DFT results

[GGA-PBE] HfSiO₄ (P4̄2₁m): mean electron mass = 1.61 m_e
[GGA-PBEsol] yavapaiite-type BaGeP₂O₈ (C2/m), -3% axial strain in the [100] direction: mean electron mass = 0.62 m_e
[PBE+D3(BJ)] SnSiO4 (P2): mean electron mass = 0.45 m_e
[LDA] Al₄TeSe₂S (P3m1), uniaxial strain ∥ [11̄00]: +1.6%, transverse dimensions constant: mean electron mass = 0.45 m_e
[LDA] gallium sulfide GaS, nanosheet: mean electron mass = 0.20 m_e
[GGA-PBE] Rb2MoO4 (C2/m), +2% uniaxial strain along [100] (remark: doubtful): mean electron mass = 2.04 m_e
[PW91] hexagonal CdTe (P6₃mc): mean electron mass = 0.05 m_e; vs experiment: CdTe (zincblende, F-43m): electron mass = 0.096 m_e (298 K)
[LDA] ordered Ti₀.₅Zr₀.₅O₂ (R3̄m) (remark: doubtful): mean electron mass = 1.65 m_e
[GFN1-xTB (tight binding)] WMoSSe₃ (Pmn2₁), (010)-plane biaxial strain: +0.5%: mean electron mass = 0.80 m_e
[GGA-PBEsol] sodium tantalum selenide NaTaSe₃ (R3c) (remark: doubtful): mean electron mass = 0.47 m_e
[GGA-PBEsol] magnesium cadmium zinc selenide Mg₂CdZn₅Se₈ (R3m), (0001)-plane biaxial strain: -3%: mean electron mass = 0.11 m_e
[GGA-PBE] Ba2SbPO6 (Fm-3m): mean electron mass = 0.38 m_e
[GFN1-xTB (tight binding)] rock-salt AgCl (Fm-3m), +0.75% uniaxial strain along [110]: mean electron mass = 0.74 m_e; vs experiment: unstrained AgCl (Fm-3m): electron mass = 0.431 m_e (polaron mass, cyclotron resonance)
[WC] β-quartz SiO₂, (101̄0)-plane biaxial strain: +1.2% (remark: doubtful: the result may have an error that comes from the set-up or the analysis): mean electron mass = 1.35 m_e; vs experiment: SiO2 (amorphous): electron mass = 0.5 m_e (film, tunnelling effective mass, thermally grown thin oxide, Fowler-Nordheim tunnelling)
[LDA] Ga₂S₂Te (I4₁md), (001)-plane biaxial strain: +1.2%: mean electron mass = 0.39 m_e
[PBE+D3] Zn2SSe (P3m1), -4.5% biaxial strain in the (0001) plane, other dimensions held: mean electron mass = 0.15 m_e
[vdW-DF] h-BN (P6₃/mmc), (0001)-plane biaxial strain: -3%: mean electron mass = 0.54 m_e
[rev-vdW-DF2] CrPCl (P3m1): mean electron mass = 1.10 m_e
[GGA-PBE] ordered Ta₁.₅Nb₀.₅O₅ (Pmm2), (100)-plane biaxial strain: -1%: mean electron mass = 0.59 m_e
[GGA-PBE] ordered Hf₀.₇₅Zr₀.₂₅O₂ (P4̄m2), biaxially strained by +1.6% in the (110) plane, cell otherwise fixed: mean electron mass = 1.03 m_e
[LDA] rock salt LiCl, pressure: 3 GPa: mean electron mass = 0.40 m_e
[r²SCAN+SOC] SiF₄, nanosheet: mean electron mass = 0.62 m_e
[SCAN] CaCO₃ (Pnma), (001)-plane biaxial strain: +1.6%: mean electron mass = 1.36 m_e
[WC] zinc-blende ZnSe (F-43m), +3.6% biaxial strain in the (001) plane, other dimensions held: mean electron mass = 0.08 m_e; vs experiment: unstrained ZnSe (cubic, F-43m): electron mass = 0.16 m_e